Computed values

Crystal  Case  Method  Remark  C_Q (e²qQ/h) of ¹⁷O [MHz]
InGaZnO₄ in the amorphous phase  O atom (bonded to 4 Zn; 3.06 Å from the defect) at an O vacancy (charge +2; the missing O was bonded to 1 In, 1 Ga and 1 Zn; nearest metals Zn at 2.3 Å, In at 2.6 Å, Ga at 2.7 Å, Zn at 3.2 Å and In at 3.4 Å)  HSE06 on r2SCAN geometries  such values missed their lab check; a learned potential made the glass  -2.64